Simulation summary

Within HSE06, interstitial Pt in rutile MgF2 (P42/mnm) (remark: a lower state may be missing; this method missed its lab check on levels) is found to have a zero-phonon line for hole capture in charge state 0 of 5.20 eV, a relaxation energy E_rel (hole capture, initial charge 0) of 2.17 eV, a mean phonon energy of the q → q + 1 hole-capture transition with q = 0 of 44 meV, a ΔEb (classical, nonradiative hole capture, q = 0) of 1.06 eV, an emission peak energy for radiative hole capture in charge state 0 of 3.03 eV and an emission linewidth at room temperature for hole capture by the 0 charge state of 0.88 eV. Within r2SCAN with HSE06 band edges, vanadium on the Al site in InAl3P4 (#215) (an ordered alloy) (remark: this method missed its lab check on levels) is found to have a no-phonon line energy for electron trapping by the defect in charge state +1 of 1.91 eV, a structural relaxation energy after a defect of charge +1 captures an electron of 0.18 eV, a mean energy of the phonons coupled to electron capture by a center of charge +1 of 40 meV, a lower bound on the HR factor for electron capture at charge +1 of 4.4, a classical ΔEb for nonradiative electron capture at charge +1 of 4.28 eV and an emission FWHM at room temperature for electron capture in charge state +1 of 0.25 eV. Within r2SCAN with HSE06 band edges, Pt on Te's site in α-TeO2 (P41212) is found to have a no-phonon line energy for electron trapping by the defect in charge state -1 of 2.35 eV, a structural relaxation energy after a defect of charge -1 captures an electron of 1.16 eV, a mean energy of the phonons coupled to electron capture by a center of charge -1 of 48 meV, a lower bound on the HR factor for electron capture at charge -1 of 24.0, a classical ΔEb for nonradiative electron capture at charge -1 of 0.31 eV and an emission FWHM at room temperature for electron capture in charge state -1 of 0.65 eV. Within r2SCAN with HSE06 band edges, Si on the La site in rhombohedral perovskite LaAlO3 (remark: this method missed its lab check on levels) is found to have a zero-phonon line for hole capture in charge state -1 of 3.26 eV, a relaxation energy E_rel (hole capture, initial charge -1) of 1.34 eV, a mean phonon energy of the q → q + 1 hole-capture transition with q = -1 of 67 meV, a ΔEb (classical, nonradiative hole capture, q = -1) of 0.69 eV and an emission linewidth at room temperature for hole capture by the -1 charge state of 0.76 eV. Within DD-RSH-CAM, Ir on the Mg site in MgZnO2 (#26) (an ordered alloy) is found to have a no-phonon line energy for electron trapping by the defect in charge state +2 of 3.01 eV, a structural relaxation energy after a defect of charge +2 captures an electron of 1.24 eV, a mean energy of the phonons coupled to electron capture by a center of charge +2 of 83 meV, a lower bound on the HR factor for electron capture at charge +2 of 14.9, a classical ΔEb for nonradiative electron capture at charge +2 of 0.64 eV and a peak photon energy emitted if electron capture by the +2 charge state is radiative of 1.78 eV. Within r2SCAN with HSE06 band edges, Re on Y's site in YAl3N4 (Cm) (an ordered alloy) is found to have a zero-phonon line for hole capture in charge state +1 of 1.96 eV, a relaxation energy E_rel (hole capture, initial charge +1) of 0.64 eV, a mean phonon energy of the q → q + 1 hole-capture transition with q = +1 of 68 meV, a lower bound on the HR factor for hole capture at charge +1 of 9.5, a ΔEb (classical, nonradiative hole capture, q = +1) of 0.68 eV and an emission linewidth at room temperature for hole capture by the +1 charge state of 0.53 eV. Ag on the Si site in HfSiO4 (#141) was studied in r2SCAN with HSE06 band edges, where its no-phonon line energy for electron trapping by the defect in charge state -1 equals 4.01 eV, its structural relaxation energy after a defect of charge -1 captures an electron equals 0.74 eV, its mean energy of the phonons coupled to electron capture by a center of charge -1 equals 77 meV, its lower bound on the HR factor for electron capture at charge -1 equals 9.5, its classical ΔEb for nonradiative electron capture at charge -1 equals 3.62 eV and its emission FWHM at room temperature for electron capture in charge state -1 equals 0.59 eV. Within DD-RSH-CAM, Pd on the Ga site in CuAu-ordered GaAlAs2 (#115) (an ordered alloy) is found to have a no-phonon line energy for electron trapping by the defect in charge state 0 of 1.32 eV, a structural relaxation energy after a defect of charge 0 captures an electron of 0.13 eV, a mean energy of the phonons coupled to electron capture by a center of charge 0 of 30 meV, a lower bound on the HR factor for electron capture at charge 0 of 4.3, a classical ΔEb for nonradiative electron capture at charge 0 of 2.80 eV and a peak photon energy emitted if electron capture by the 0 charge state is radiative of 1.20 eV.